## tetragonal NdInVN3 (P4/nmm)
r2SCAN results
crystal density: 6.85 g/cc
formation energy ΔE_cp relative to the most competing phases: 127 meV atom⁻¹
D(E_F): 0.14 per eV per atom